A Ga atom (bonded to 4 O; 3.75 Å from the defect) at an O vacancy holding two H (charge 0; as two H on metals; the missing O was bonded to 3 Ga; nearest metals Ga at 1.8 Å, Ga at 2.1 Å, Ga at 2.2 Å, Zn at 3.4 Å and Ga at 3.5 Å) in non-crystalline Ga-Zn oxide of metal composition Ga:Zn = 2:1 was studied in DFT-r2SCAN (remark: not checked against measurements; a learned potential made the glass; with the core hole its sign may differ), where its initial-state Ga 1s binding-energy shift (relative to its element's mean in the defect-free film) equals -0.15 eV and its initial-state Ga 1s binding-energy shift (relative to the same atom without the defect) equals -0.34 eV. A Ga atom (with a share of the trapped electrons; neighbours O at 1.88, 1.92 and 2.06 Å; nearest metal Ga at 2.54 Å; 1.38 Å from the defect) at an O vacancy holding one H (charge -1; as H on metal; the missing O was bonded to 3 Ga; nearest metals Ga at 1.4 Å, Ga at 1.5 Å, Ga at 2.6 Å, Ga at 2.8 Å and Ga at 3.4 Å) in glassy Ga2O3 was studied in DFT-r2SCAN (remark: not checked against measurements; a learned potential made the glass; the structure isn't a minimum in HSE06; metals trap two of the electrons; without the cell's charged background, about 0.2 eV higher per unit of positive charge; with the core hole its sign may differ), where its initial-state Ga 1s binding-energy shift (relative to its element's mean in the defect-free film) equals 0.09 eV and its initial-state Ga 1s binding-energy shift (relative to the same atom without the defect) equals 0.17 eV. A Ga atom (neighbours O at 1.78, 1.85, 1.91 and 1.96 Å; nearest metal In at 3.10 Å; 1.64 Å from the defect) at an O vacancy (charge +2; the missing O was bonded to 3 Ga; nearest metals Ga at 1.6 Å, Ga at 2.4 Å, Ga at 3.1 Å, In at 3.3 Å and Ga at 3.6 Å) in non-crystalline In-Ga oxide of metal composition In:Ga = 1:5 was studied in DFT-r2SCAN (remark: not checked against measurements; a learned potential made the glass; includes a lasting rearrangement of the glass; without the cell's charged background, about 0.2 eV higher per unit of positive charge; with the core hole its sign may differ), where its initial-state Ga 1s binding-energy shift (relative to its element's mean in the defect-free film) equals 0.15 eV and its initial-state Ga 1s binding-energy shift (relative to the same atom without the defect) equals 0.39 eV. Within DFT-r2SCAN, a Ga atom (bonded to 4 O; 3.07 Å from the defect) at an O vacancy holding one H (charge -1; as H on metal; the missing O was bonded to 2 In, 1 Ga and 1 Zn; nearest metals Ga at 2.1 Å, In at 2.1 Å, Zn at 2.5 Å, In at 2.5 Å and In at 3.6 Å) in amorphous indium gallium zinc oxide with an atomic ratio of In:Ga:Zn = 3:2:1 (remark: not checked against measurements; a learned potential made the glass; metals trap two of the electrons, and in HSE06 such forms are almost never as stable as charge +1; includes a lasting rearrangement of the glass; without the cell's charged background, about 0.2 eV higher per unit of positive charge; with the core hole its sign may differ) is found to have an initial-state Ga 1s binding-energy shift (relative to its element's mean in the defect-free film) of -0.30 eV and an initial-state Ga 1s binding-energy shift (relative to the same atom without the defect) of -0.20 eV. Within DFT-r2SCAN, a Ga atom (bonded to 4 O; 3.67 Å from the defect) at an O vacancy (charge +2; the missing O was bonded to 2 In and 1 Ga; nearest metals In at 2.2 Å, In at 2.3 Å, Ga at 2.8 Å, Ga at 3.3 Å and Ga at 3.5 Å) in non-crystalline In-Ga oxide of metal composition In:Ga = 1:2 (remark: not checked against measurements; a learned potential made the glass; includes a lasting rearrangement of the glass; without the cell's charged background, about 0.2 eV higher per unit of positive charge; with the core hole its sign may differ) is found to have an initial-state Ga 1s binding-energy shift (relative to its element's mean in the defect-free film) of -0.40 eV and an initial-state Ga 1s binding-energy shift (relative to the same atom without the defect) of -0.21 eV. Within DFT-r2SCAN, a Ga atom (bonded to 4 O; 2.86 Å from the defect) at interstitial H (charge -1; as a hydroxyl; nearest metals Ga at 2.3 Å, Zn at 2.5 Å, Zn at 2.8 Å, Ga at 2.9 Å and In at 2.9 Å) in amorphous In-Ga-Zn oxide (In:Ga:Zn = 2:3:1) (remark: not checked against measurements; a learned potential made the glass; it may ionize in a larger cell; metals trap two of the electrons, and in HSE06 such forms are almost never as stable as charge +1; without the cell's charged background, about 0.2 eV higher per unit of positive charge; with the core hole its sign may differ) is found to have an initial-state Ga 1s binding-energy shift (relative to its element's mean in the defect-free film) of -0.56 eV and an initial-state Ga 1s binding-energy shift (relative to the same atom without the defect) of 0.10 eV. Within DFT-r2SCAN, a Ga atom (bonded to 4 O; 2.63 Å from the defect) at an O vacancy holding two H (charge +2; as one H on metal and a hydroxyl; the missing O was bonded to 1 Ga and 3 Zn; nearest metals Ga at 1.7 Å, Zn at 2.1 Å, Zn at 2.3 Å, Zn at 2.9 Å and Ga at 3.4 Å) in non-crystalline Ga-Zn oxide of metal composition Ga:Zn = 1:2 (remark: not checked against measurements; a learned potential made the glass; without the cell's charged background, about 0.2 eV higher per unit of positive charge; with the core hole its sign may differ) is found to have an initial-state Ga 1s binding-energy shift (relative to its element's mean in the defect-free film) of 0.26 eV and an initial-state Ga 1s binding-energy shift (relative to the same atom without the defect) of 0.27 eV. A Ga atom (bonded to 5 O; 3.61 Å from the defect) at an O vacancy (charge +2; the missing O was bonded to 2 Ga and 2 Zn; nearest metals Ga at 2.2 Å, Ga at 2.4 Å, Zn at 2.5 Å, Zn at 2.8 Å and Ga at 3.4 Å) in non-crystalline Ga-Zn oxide of metal composition Ga:Zn = 5:1 was studied in DFT-r2SCAN (remark: not checked against measurements; a learned potential made the glass; without the cell's charged background, about 0.2 eV higher per unit of positive charge; with the core hole its sign may differ), where its initial-state Ga 1s binding-energy shift (relative to its element's mean in the defect-free film) equals -0.31 eV and its initial-state Ga 1s binding-energy shift (relative to the same atom without the defect) equals -0.14 eV. A Ga atom (bonded to 5 O; 2.61 Å from the defect) at interstitial H (charge -1; as H on metal; nearest metals Ga at 1.5 Å, Ga at 2.6 Å, Ga at 2.6 Å, In at 2.9 Å and Zn at 3.2 Å) in amorphous indium gallium zinc oxide with an atomic ratio of In:Ga:Zn = 1:4:1 was studied in DFT-r2SCAN (remark: not checked against measurements; a learned potential made the glass; usually not the lowest form at this charge; includes a lasting rearrangement of the glass; without the cell's charged background, about 0.2 eV higher per unit of positive charge; with the core hole its sign may differ), where its initial-state Ga 1s binding-energy shift (relative to its element's mean in the defect-free film) equals -0.44 eV and its initial-state Ga 1s binding-energy shift (relative to the same atom without the defect) equals 0.08 eV. A Ga atom (bonded to 4 O; 3.66 Å from the defect) at interstitial H (charge -1; as a hydroxyl; nearest metals Zn at 2.4 Å, Ga at 2.4 Å, Zn at 2.4 Å, Zn at 2.6 Å and Ga at 3.2 Å) in non-crystalline Ga-Zn oxide of metal composition Ga:Zn = 1:1 was studied in DFT-r2SCAN (remark: not checked against measurements; a learned potential made the glass; metals trap two of the electrons; includes a lasting rearrangement of the glass; without the cell's charged background, about 0.2 eV higher per unit of positive charge; with the core hole its sign may differ), where its initial-state Ga 1s binding-energy shift (relative to its element's mean in the defect-free film) equals -0.24 eV and its initial-state Ga 1s binding-energy shift (relative to the same atom without the defect) equals -0.04 eV. Within DFT-r2SCAN, a Ga atom (bonded to 4 O; 3.85 Å from the defect) at an O vacancy (charge 0; the missing O was bonded to 2 In and 2 Zn; nearest metals Zn at 1.4 Å, In at 1.8 Å, Zn at 2.3 Å, In at 3.1 Å and Zn at 3.2 Å) in amorphous indium gallium zinc oxide with an atomic ratio of In:Ga:Zn = 1:3:2 (remark: not checked against measurements; a learned potential made the glass; with the core hole its sign may differ) is found to have an initial-state Ga 1s binding-energy shift (relative to its element's mean in the defect-free film) of 0.20 eV and an initial-state Ga 1s binding-energy shift (relative to the same atom without the defect) of 0.10 eV. Within DFT-r2SCAN, a Ga atom (bonded to 4 O; to 5 O without the defect; 3.31 Å from the defect) at an O vacancy with one H 2.1 Å away (charge -1; as H on metal; the missing O was bonded to 3 Ga; the metals nearest to the vacant site are Ga at 1.7 Å, In at 1.7 Å, Ga at 2.7 Å, Ga at 3.3 Å and Ga at 3.4 Å) in non-crystalline In-Ga oxide of metal composition In:Ga = 1:1 (remark: not checked against measurements; a learned potential made the glass; metals trap two of the electrons, and in HSE06 such forms are almost never as stable as charge +1; includes a lasting rearrangement of the glass; without the cell's charged background, about 0.2 eV higher per unit of positive charge; with the core hole its sign may differ) is found to have an initial-state Ga 1s binding-energy shift (relative to its element's mean in the defect-free film) of 0.21 eV and an initial-state Ga 1s binding-energy shift (relative to the same atom without the defect) of 0.23 eV.